First-principles data

Within MACE-MPA-0 (machine-learned potential), B7P4Sb3 (R3m, #160) is found to have a lowest zone-centre optic mode frequency (negative when imaginary) of 49.30 cm-1. InSnBi (Fddd) was studied in PET-OMat-S (machine-learned potential), where its lowest zone-centre optic mode frequency (negative when imaginary) equals -27.16 cm-1. Within PBEsol, In6GaSb7 (R3, #146) is found to have a lowest zone-centre optic mode frequency (negative when imaginary) of 43.95 cm-1. Sc2Rh4ZnAl (P4/mmm, #123) was studied in HSE06, where its lowest zone-centre optic mode frequency (negative when imaginary) equals 127.2 cm-1. An atomically thin sheet of PbFI (uniaxial strain of -1% in the sheet plane, transverse to the shortest primitive vector) was studied in SevenNet-0 (machine-learned potential), where its lowest zone-centre optic mode frequency (negative when imaginary) equals 32.51 cm-1. ordered Rb0.8Cs0.2I (Immm, #71) was studied in PET-OMat-S+D3(BJ) (machine-learned potential), where its lowest zone-centre optic mode frequency (negative when imaginary) equals 18.98 cm-1. KZnInCl6 (P312, #149) was studied in PBEsol, where its lowest zone-centre optic mode frequency (negative when imaginary) equals 66.17 cm-1. Within r2SCAN, Y2W (I4/mmm, #139) (under 4 GPa) is found to have a lowest zone-centre optic mode frequency (negative when imaginary) of 103.0 cm-1. Within HSE06+D3(BJ), SbS2H (R3m, #160) is found to have a lowest zone-centre optic mode frequency (negative when imaginary) of -81.25 cm-1. PtCu4In (P-6m2) was studied in MACE-MPA-0 (machine-learned potential), where its lowest zone-centre optic mode frequency (negative when imaginary) equals -69.75 cm-1. L12 UAl3 (under uniaxial strain of +0.75% in the [001] direction) was studied in PBEsol (remark: not the ground state), where its lowest zone-centre optic mode frequency (negative when imaginary) equals 182.2 cm-1. Within MACE-MPA-0+D3(BJ) (machine-learned potential), ordered MoSSe0.5Te0.5 (P3m1, #156) (-3% (0001) biaxial strain) is found to have a lowest zone-centre optic mode frequency (negative when imaginary) of 17.87 cm-1. An atomically thin sheet of As2Se3 (in-plane ε_xx = ε_yy = +2.4%) was studied in PBEsol, where its lowest zone-centre optic mode frequency (negative when imaginary) equals 48.06 cm-1. Within MACE-MPA-0 (machine-learned potential), Ca2HfNb3Ir4 (C222) is found to have a lowest zone-centre optic mode frequency (negative when imaginary) of 72.20 cm-1. MnNiCu5 (Cm, #8) was studied in PET-OMat-S (machine-learned potential) (remark: not the ground state), where its lowest zone-centre optic mode frequency (negative when imaginary) equals 109.4 cm-1. Within rVV10, EuRuAs (P4/nmm) is found to have a lowest zone-centre optic mode frequency (negative when imaginary) of 88.52 cm-1. Within HSE06+D3(BJ), C26H10F4S4 (P21/c) (at 0.5 GPa) is found to have a lowest zone-centre optic mode frequency (negative when imaginary) of 21.71 cm-1. Ni3AgSn3 (Cm) was studied in MACE-MPA-0 (machine-learned potential), where its lowest zone-centre optic mode frequency (negative when imaginary) equals 65.41 cm-1. Within HSE06, BeCo2Si (P4/mmm, #123) is found to have a lowest zone-centre optic mode frequency (negative when imaginary) of 208.2 cm-1. Within PBEsol, HfWV2Si4 (Pmm2, #25) is found to have a lowest zone-centre optic mode frequency (negative when imaginary) of 85.81 cm-1. C12H10Cl2CdN2O4 (P-1, #2) was studied in rVV10, where its lowest zone-centre optic mode frequency (negative when imaginary) equals 24.43 cm-1. HgN4H8Cl2 (C2/m, #12) was studied in PET-OMat-S+D3(BJ) (machine-learned potential), where its lowest zone-centre optic mode frequency (negative when imaginary) equals 28.15 cm-1. Within PET-MAD-S 1.6 (machine-learned potential), ordered Hf0.5Ti0.5As0.5Sb0.5 (P63mc, #186) is found to have a lowest zone-centre optic mode frequency (negative when imaginary) of 68.89 cm-1. Ag2Cu4Al (R3m, #160) was studied in PET-OMat-S (machine-learned potential), where its lowest zone-centre optic mode frequency (negative when imaginary) equals 39.03 cm-1.